Computed values

Mn4B2S6O25 [P-3] was studied in r2SCAN+U, where its incompressibility equals 56 GPa.